## tetragonal PbSb in P4/mmm
DFT (PBEsol) results
mass density: 8.954 g/cc
mean NN distance: 3.104 Å
lattice parameter a: 3.104 Å
c: 6.333 Å
mean Pb-site bond distance (CN = 6): 3.125 Å

## trigonal SnTiS4 in P-3m1
PBE+D3(BJ) results
mass density: 3.982 g/cc
mean NN distance: 2.498 Å
lattice parameter a: 3.533 Å
c: 11.37 Å
mean Sn-site bond distance (CN = 6): 2.547 Å

## rhombohedral TiGe2N4 in R3m
DFT (PBE) results
mass density: 5.557 g/cc
mean NN distance: 1.952 Å
lattice parameter a: 5.942 Å
c: 14.61 Å
Ti-site bond distance averaged over the first neighbor shell: 2.011 Å

## V2O5 in Cmmm
DFT (PBEsol) results
mass density: 3.788 g/cc
mean NN distance: 1.809 Å
lattice parameter a: 3.624 Å
lattice constant b: 12.15 Å
c: 3.620 Å
mean V-site bond distance (CN = 6): 1.871 Å
lab value: V2O5 (rhombic, Pmmn): density 3.357 g/cm³ (291 K)

## GaGe in P63mc
DFT (PBEsol) results
mass density: 5.317 g/cc
mean NN distance: 2.424 Å
lattice parameter a: 3.749 Å
c: 7.307 Å
mean Ga-site bond distance (CN = 4): 2.473 Å

## tetragonal Ni6SbS2 in I4mm
DFT (PBEsol) results
mass density: 7.703 g/cc
mean NN distance: 2.267 Å
lattice parameter a: 3.608 Å
c: 17.82 Å
S-site bond distance averaged over the first neighbor shell: 2.321 Å

## trigonal SbBP2 in P3m1
r2SCAN meta-GGA results
mass density: 4.442 g/cc
mean NN distance: 2.102 Å
lattice parameter a: 3.162 Å
c: 8.400 Å
mean Sb-site bond distance (CN = 4): 3.019 Å

## rhombohedral Li16Sb2N8O in R-3
DFT (PBE) results
mass density: 3.002 g/cc
mean NN distance: 2.019 Å
lattice parameter a: 6.010 Å
c: 25.60 Å
mean Sb-site bond distance (CN = 4): 2.032 Å

## SbB2N3 in Cmcm
rev-vdW-DF2 results
mass density: 4.584 g/cc
mean NN distance: 1.554 Å
lattice parameter a: 2.711 Å
lattice constant b: 16.01 Å
c: 6.190 Å
mean Sb-site bond distance (CN = 3): 2.113 Å

## LiF
DFT (PBEsol) results
mass density: 2.686 g/cc
mean NN distance: 2.001 Å
lattice parameter a: 4.003 Å
mean F-site bond distance (CN = 6): 2.001 Å
lab value: density 2.638 g/cm³ (NaCl structure), a = 4.02 Å

## rhombohedral CoAg2Al in R-3m
DFT (PBEsol) results
mass density: 8.429 g/cc
mean NN distance: 2.723 Å
lattice parameter a: 2.775 Å
c: 26.72 Å
mean Ag-site bond distance (CN = 12): 2.760 Å

## orthorhombic ordered GeS0.25Se0.5Te0.25 in Pmmm
DFT (PBEsol) results
mass density: 5.747 g/cc
mean NN distance: 2.749 Å
lattice parameter a: 3.953 Å
lattice constant b: 5.632 Å
c: 7.893 Å
mean Ge-site bond distance (CN = 6): 2.802 Å

## ZnTe in P63/mmc
DFT (PBE) results
remark: doubtful
mass density: 6.657 g/cc
mean NN distance: 2.887 Å
lab value: ZnTe (F-43m): density 5.54 g/cm³ (286 K)

## trigonal GaY3N4 in P3m1
DFT (PBE) results
mass density: 4.902 g/cc
mean NN distance: 2.162 Å
lattice parameter a: 3.764 Å
c: 10.84 Å
mean Y-site bond distance (CN = 4): 2.256 Å

## hexagonal MoSn2 in P6422
DFT (PBE) results
mass density: 9.269 g/cc
mean NN distance: 2.917 Å
lattice parameter a: 5.253 Å
c: 7.497 Å
mean Mo-site bond distance (CN = 10): 2.986 Å

## orthorhombic CrSb in Cmcm
DFT (PBEsol) results
mass density: 7.470 g/cc
mean NN distance: 2.691 Å
lattice parameter a: 3.943 Å
lattice constant b: 6.835 Å
c: 5.733 Å
shortest Cr–X distance (X any atom): 2.691 Å
lab value: CrSb (hexagonal, P63/mmc): density 7.11 g/cm³ (298 K)

## PbSi2C2Sn in P3m1
rev-vdW-DF2 results
mass density: 6.737 g/cc
mean NN distance: 2.127 Å
lattice parameter a: 3.160 Å
c: 23.15 Å
Pb-site bond distance averaged over the first neighbor shell: 2.831 Å

## trigonal Ba3SeTe2 in P3m1, P3m1 chemical order, 31% hetero-pairs
DFT (PBEsol) results
mass density: 5.208 g/cc
mean NN distance: 3.388 Å
lattice parameter a: 4.727 Å
c: 24.59 Å

## cubic AlN in Fm-3m
DFT (PBEsol) results
mass density: 4.118 g/cc
mean NN distance: 2.022 Å
lattice parameter a: 4.044 Å
shortest Al–X distance (X any atom): 2.022 Å
lab value: a = 4.043 Å (rock salt (B1)); AlN (phase not stated): density 3.26 g/cm³ (298 K, hexagonal)

## monoclinic Ag3Cu3In2 in Pm
DFT-LDA results
mass density: 10.16 g/cc
mean NN distance: 2.676 Å
lattice parameter a: 4.917 Å
lattice constant b: 4.464 Å
c: 5.546 Å
angle between the a and c axes of the conventional cell: 92.31 degrees

## cubic VFe2Al in Fm-3m, under uniaxial strain of -3% in the [001] direction
DFT (PBEsol) results
mass density: 7.135 g/cc
mean NN distance: 2.430 Å
shortest bond length from Al to its first coordination sphere: 2.430 Å
maximum distance from Al to its first-shell neighbors: 2.430 Å
avg. transverse strain εT: 0.726 %

## tetragonal WTeO6 in P4mm
DFT-LDA results
mass density: 6.295 g/cc
mean NN distance: 1.865 Å
lattice parameter a: 5.324 Å
c: 3.792 Å
mean Te-site bond distance (CN = 5): 1.886 Å

## Ga2PAs in P3m1
DFT-LDA results
mass density: 4.894 g/cc
mean NN distance: 2.363 Å
lattice parameter a: 3.876 Å
c: 6.397 Å
mean Ga-site bond distance (CN = 4): 2.383 Å

## trigonal ZnGeN2 in P3m1
DFT (PBEsol) results
mass density: 5.983 g/cc
mean NN distance: 1.873 Å
lattice parameter a: 3.172 Å
c: 5.289 Å
Ge-site bond distance averaged over the first neighbor shell: 1.780 Å

## cubic perovskite CsPbBr3, biaxial ε∥ = +0.75%, (001) plane
DFT-LDA results
mass density: 4.904 g/cc
mean NN distance: 3.142 Å
shortest bond length from Cs to its first coordination sphere: 4.104 Å
maximum distance from Cs to its first-shell neighbors: 4.122 Å
out-of-plane strain ε⊥ for the (001) orientation: -0.167 %
lab value: unstrained CsPbBr3 (orthorhombic, Pnma): density 4.87 g/cm³ (300 K)

## orthorhombic ordered Mg0.75Cd0.125Zn0.125Se in Cmmm
DFT-LDA results
mass density: 5.026 g/cc
mean NN distance: 2.681 Å
lattice parameter a: 7.643 Å
lattice constant b: 21.67 Å
c: 3.811 Å
mean Se-site bond distance (CN = 6): 2.703 Å

## YIn5N6 in C2/m
DFT (PBE) results
mass density: 7.747 g/cc
mean NN distance: 2.331 Å
lattice parameter a: 14.55 Å
lattice constant b: 3.379 Å
c: 6.690 Å
angle between the a and c axes of the conventional cell: 103.3 degrees

## rhombohedral ordered Sc0.5Al0.5N in R-3m, R-3m chemical order, 38% hetero-pairs
r2SCAN meta-GGA results
mass density: 4.213 g/cc
mean NN distance: 2.121 Å
lattice parameter a: 3.036 Å
c: 59.23 Å

## NaCl-type AgCl, biaxial ε∥ = +3%, (110) plane
DFT (PBEsol) results
mass density: 5.815 g/cc
mean NN distance: 2.705 Å
shortest bond length from Ag to its first coordination sphere: 2.705 Å
maximum distance from Ag to its first-shell neighbors: 2.804 Å
out-of-plane strain ε⊥ for the (110) orientation: -4.413 %
lab value: unstrained AgCl (halite type, Fm-3m): density 5.55 g/cm³ (X-ray density)

## cubic PbZrO3 in Pm-3m
DFT (PBEsol) results
mass density: 8.089 g/cc
mean NN distance: 2.243 Å
lattice parameter a: 4.143 Å
shortest Pb–X distance (X any atom): 2.930 Å
lab value: density 7.9826 g/cm³ (cubic perovskite, 520 K, X-ray density from lattice constant), a = 4.15 Å (cubic, 573 K)

## orthorhombic Cs2Sn2PtS4 in Fmmm
r2SCAN meta-GGA results
mass density: 4.584 g/cc
mean NN distance: 2.700 Å
lattice parameter a: 5.942 Å
lattice constant b: 13.70 Å
c: 14.72 Å
mean Sn-site bond distance (CN = 4): 2.802 Å

## tetragonal CaF2 in P42/mnm
r2SCAN meta-GGA results
mass density: 2.707 g/cc
mean NN distance: 2.252 Å
lattice parameter a: 5.176 Å
c: 3.575 Å
shortest Ca–X distance (X any atom): 2.252 Å
lab value: CaF2 (cubic, Fm-3m): density 3.18 g/cm³ (293 K)